Computed values

Q: What does RPBE on PBEsol geometries give for Ru on Nb's site at the 1/2⟨111⟩ edge dislocation in Nb (Im-3m) (Burgers vector 1/2⟨111⟩, line along ⟨112⟩, glide plane (110), one defect per 8.0 Å of line) (remark: the same calculation in r2SCAN missed its lab check in other metals)?
A: The binding energy to the dislocation (positive if they attract) is 0.13 eV.

Q: What does r2SCAN+rVV10 give for the etch step (*NH)(*O)2SiF + HCl(g) → (*NH)(*O)SiClF + *OH (HCl breaking the Si-O back bond; NH in place of one of the site's O neighbours) on α-cristobalite SiO2(101) with 4.9 single silanols per nm² (1.63 nm² cell)?
A: The length of the new Si-Cl bond in the product is 2.06 Å and the length of the new O-H bond in the product is 0.98 Å.

Task: estimate the r2SCAN+rVV10 result for an orthorhombic (Pca2_1) ZrO₂(001) ferroelectric capacitor with W(110) electrodes at zero bias (8 cation planes thick, bcc W strained to fit the film, abrupt single-domain model, polarization counted from cubic fluorite, with 1/2 O added and 1/2 H added for each outermost cation at its top interface, polarized away from the top interface, at the interface that the polarization points away from) (remark: not checked against measurements).
Answer: areal density of contacts from the film's Zr to the electrode's W 25.0 per nm², shortest length of contacts from the film's Zr to the electrode's W 3.17 Å and mean length of contacts from the film's Zr to the electrode's W 3.63 Å

Q: What does HSE06-D3//r2SCAN+rVV10 give for ZrCl₄ on C(111):H (diamond, one H per topmost C) (coverage 1.14 per nm², intact) (remark: not checked against measurements)?
A: The adsorption energy (negative if bound) is -0.51 eV.

Task: estimate the rev-vdW-DF2 result for the reaction H2* + Cl* → HCl* + H* on Si-terminated NiSi2(111) precovered with 9.5 Cl per nm² (1.15 nm² cell) (remark: this method missed its lab check on clean surfaces' barriers; the surface itself rearranges; the barrier may be too high, as the path starts above the reactants' lowest state; the layer rearranges into a higher form than its reference, and a lower one may exist; DFT didn't follow the whole path).
Answer: activation barrier from the separately adsorbed reactants 1.90 eV and reverse activation barrier from the separately adsorbed products 1.89 eV

Task: estimate the PBEsol on r2SCAN geometries result for Al at the Zr position (AlZr) in ZrSi₂ (Cmcm) (remark: not checked against measurements).
Answer: solution energy (against bulk Al and bulk Zr) 3.92 eV

Q: What does HSE06 give for interstitial H near the interfaces of HfO₂ on an interfacial SiO₂ layer on Si(110) (0.1 Å into the Si from interface 1, the upper (110) face of Si against SiO2, bonded to 1 O at charge +1, bonded to 1 Si at charge -1) (remark: one site in one model; its depth differs with its charge; this method missed its lab check)?
A: The transition level above valence band of Si (+1/-1) is 1.03 eV, the transition level below conduction band of Si (+1/-1) is 0.09 eV, the transition level above valence band of amorphous SiO2 (+1/-1) is 4.57 eV, the transition level below conduction band of amorphous SiO2 (+1/-1) is 2.90 eV, the transition level above valence band of amorphous HfO2 (+1/-1) is 3.88 eV and the transition level below conduction band of amorphous HfO2 (+1/-1) is 1.67 eV.

Task: estimate the r2SCAN result for boron interstitial at the 30-degree Si-core basal-plane Shockley partial in SiC (P6₃mc) (4H polytype, Burgers vector 1/3⟨1-100⟩, line along ⟨11-20⟩, glide plane (0001), core structure: glide set, with its core atoms paired along the line, one defect per 12.3 Å of line) (remark: this method missed its lab check in Si).
Answer: binding energy to the dislocation (positive if they attract, Fermi level 0.44 eV above the valence band) 1.57 eV and binding energy to the dislocation (positive if they attract, Fermi level 2.44 eV above the valence band) 2.66 eV

Q: What does one-shot HSE06 on r2SCAN+rVV10 orbitals and geometries give for a free-standing Hf₀.₅Zr₀.₅O₂ slab (parent phase: non-polar orthorhombic Pbcn, orientation: (100), cation layers: 6) (indexed on a 4.9 × 5.7 × 5.2 Å cell, Hf and Zr in alternate planes, with 1 × (O replaced by NH) on each face per 30 Å² cell) (remark: not checked against measurements; it may have no barrier to the lower form; only metastable)?
A: The surface energy (mean of both faces, relative to the crystal and free NH3 and H2O at 0 K) is 2.50 J/m2 and the energy relative to the bulk monoclinic (P21/c) phase and free NH3 and H2O at 0 K is 853.1 meV per cation.

Task: estimate the ωB97M-V/SMD//B3LYP-D4 result for the aqueous cleavage of the Si-Ge bond of Si(OH)2-Ge on an edge of a ten-atom cage cut from silicon and capped with H, as on a (100) face, with Si elsewhere (a cluster model of SiGe) by HF2⁻ (3 further explicit waters, etchant at 1 mol/L, associative path) (remark: this method missed its lab check).
Answer: Gibbs energy of the product complex relative to the separated reactants (25 °C) -74.0 kJ/mol

Task: estimate the B3LYP-D4/C-PCM with no outer waters result for [Zn(CH₂N₅)(OH)(H₂O)₃] in water (distorted trigonal bipyramidal, singlet, ligand bound by 1 ring N; ligand, in any protonation state: 5-aminotetrazolate).
Answer: O-H bond length of the most positive H 0.971 Å, zero-point energy 366.9 kJ/mol and coordination number of Zn 5

Q: What does r2SCAN+rVV10 give for an MFM capacitor at 0 V (ferroelectric: tetragonal P4mm PbZr₀.₅Ti₀.₅O₃ (001), both electrodes: Ni (001)) (16 cation planes thick, ending in (Zr,Ti)O2 below and PbO above, ordered alloy, fcc Ni strained to fit the film, single domain, polarized toward the top interface) (remark: not checked against measurements)?
A: The out-of-plane polarization in the film's middle as a share of the bulk's is 97 %.

Task: estimate the DD-PBE0 on HSE06 geometries result for Mg on Hf's site next to Ti on Hf's site in HfO2 (Pca21) (charge -1, spin 1/2, about C1 symmetry, nucleus: O with 1 Mg at 2.08 Å and 2 Hf at 2.24 to 2.25 Å, with the most spin) (remark: this charge is never the stable one; the electron may be partly the host's own).
Answer: isotropic ¹⁷O hyperfine coupling a -44.6 MHz, axial ¹⁷O hyperfine coupling b (A∥ = a + 2b) -124 MHz, quadrupole coupling eQVzz/h of ¹⁷O -14.1 MHz and net spin on the atom (in its Voronoi cell) 0.827 electrons

Task: estimate the r2SCAN+rVV10 result for the etch reaction LaCl3(s) + 2 SMe2(g) → LaCl3(SMe2)2(g) of bulk LaCl₃ crystal (P63/m).
Answer: overall reaction energy per atom removed 1.48 eV

Task: estimate the r2SCAN on HSE06 geometries result for Mg at the Al position adjacent to Cl at the O position (MgAl–ClO) in α-Al₂O₃ (R3̄c) (charge +1, spin 1/2, about C1 symmetry, nucleus: O with 4 Al at 1.89 to 2.08 Å, 2.37 Å from the atom with the most spin) (remark: this charge is never the stable one).
Answer: quadrupole coupling eQVzz/h of ¹⁷O -2.55 MHz and net spin on the atom (in its Voronoi cell) 0.256 electrons

Task: estimate the BEEF-vdW on rev-vdW-DF2 geometries result for an ordered monolayer of the carboxylic acid C12H24O2 (R-COOH → RCOO* + ½ H2, R = undecyl) on bare Ni(111) substrate (5.5 molecules per nm², 2 per cell) (remark: not checked against measurements; uncertain by about 0.2 μB).
Answer: change in the ferromagnetic slab's spin moment on coating 0.2 μB per molecule

Q: What does HSE06 on r2SCAN geometries give for an O atom (bonded to 4 Zn; 3.57 Å from the defect) at an O vacancy (charge +2; the missing O was bonded to 1 In and 2 Zn; nearest metals Zn at 2.2 Å, In at 2.2 Å, Zn at 2.2 Å, Zn at 2.5 Å and Zn at 2.8 Å) in a-InZnO (In:Zn = 1:3) (remark: such values missed their lab check; a learned potential made the glass)?
A: The quadrupole coupling C_Q of ¹⁷O is 2.42 MHz.

Q: What does r2SCAN+rVV10 give for polar orthorhombic (Pca21) Hf₀.₇₅Zr₀.₂₅O₂ with Ba on 6.25% of the cation sites and compensating vacancies on 3.12% of the O sites (stress-free, one quasi-random Hf23Zr7Ba2O62 cell, single domain, axis 1 the long one and 3 along the polarization as counted from fluorite) (remark: not checked against measurements)?
A: The elastic constant C11 is 359 GPa, the elastic constant C22 is 333 GPa, the elastic constant C33 is 342 GPa, the elastic constant C23 is 109 GPa, the elastic constant C13 is 105 GPa and the elastic constant C12 is 131 GPa.

Task: estimate the r2SCAN molecular dynamics result for the P PKA in GaP (F4̄3m) (bonded to 4 Ga, 144-atom cell at 0 K, kicked along [-0.08 -1 -0.75], 33° from pointing at a bonded neighbour, on a line that passes 0.6 Å from the P atom 3.8 Å ahead, one trajectory after a recoil of 20.6 eV).
Answer: kinetic energy of the struck atom (at 39.56 fs) 4.91 eV, kinetic energy of the struck atom (at 58.49 fs) 2.54 eV, kinetic energy of the struck atom (at 86.59 fs) 1.54 eV, kinetic energy of the struck atom (at 133.3 fs) 0.53 eV, kinetic energy of the struck atom (at 193.9 fs) 0.52 eV and kinetic energy of the struck atom (at 289.72 fs) 0.07 eV

Q: What does HSE06 give for an O vacancy near the amorphous SiO₂/β-Ga₂O₃(2̄01) interface (1.0 Å into the β-Ga2O3 from interface 1, at a site bonded to 3 Ga + 1 Si) (remark: one site in one model; a metastable level; not converged with the cell's size; this method missed its lab check)?
A: The transition level above valence band of β-Ga2O3 (+2/+1) is 3.92 eV, the transition level below conduction band of β-Ga2O3 (+2/+1) is 0.27 eV, the transition level above valence band of amorphous SiO2 (+2/+1) is 4.78 eV and the transition level below conduction band of amorphous SiO2 (+2/+1) is 2.69 eV.

Task: estimate the DD-r2SCAN result for Co at the Ti position (CoTi) in anatase (TiO₂) (net spin 3 μB at charge 0 and 4 μB at charge -1, in a metastable form at charge 0) (remark: the same atoms are lower as another defect; a lower electronic state was found; such values missed their lab check).
Answer: relaxation energy (charge 0, from the geometry of charge -1) 0.95 eV, Huang Rhys factor (charge 0, from the geometry of charge -1) 20, effective phonon energy (charge 0, along the 0/-1 configuration coordinate) 41 meV, relaxation energy (charge -1, from the geometry of charge 0) 1.09 eV, Huang Rhys factor (charge -1, from the geometry of charge 0) 33 and effective phonon energy (charge -1, along the 0/-1 configuration coordinate) 28 meV

Q: What does r2SCAN+rVV10 on rescaled r2SCAN geometries give for one Cl atom captured by the Ti monovacancy in AlTi₂C (P6₃/mmc) (Cl next to 3 Ti, one Al atom moved from its own site to a site of Ti) (remark: not checked against measurements; the lone vacancy reconstructs, with one Al atom moved from its own site to a site of Ti)?
A: The binding energy of interstitial Cl to the vacancy (positive if they attract, without zero-point energy) is 3.72 eV and the binding energy of interstitial Cl to the vacancy (positive if they attract, with zero-point energy from r2SCAN) is 3.73 eV.

Task: estimate the HSE06 (relaxed in HSE06) result for the Cl_O defect in a-In-Zn-O (In/Zn = 1/2) (mean over sites) (remark: a learned potential made the glass; not checked against measurements; the sites that gave a value needn't be typical; some of the neutral vacancies are shallow in r2SCAN, and may ionise in a larger cell).
Answer: Fermi level, counted upwards from the conduction band minimum, at which the ion takes two electrons and parts into a neutral O vacancy and a distant ion (charge +1) 0.51 eV

Q: What does harmonic transition-state theory on r2SCAN+rVV10//rev-vdW-DF2 give for the reaction SiH3N(CH3)2* → N(CH3)2* + SiH3* on Ru/Si-terminated CsCl-type RuSi(110) precovered with 6.2 CO per nm² (0.97 nm² cell) (remark: the same calculation in rev-vdW-DF2 missed its lab check on clean surfaces' barriers; the surface itself rearranges; an adsorbed state may be short-lived; no saddle was found on the path; may be too fast, as any rise to the separated fragments isn't counted)?
A: The log10 of the forward rate constant in s⁻¹ (200 °C) is 7.4, the log10 of the forward rate constant in s⁻¹ (300 °C) is 8.6 and the log10 of the forward rate constant in s⁻¹ (400 °C) is 9.4.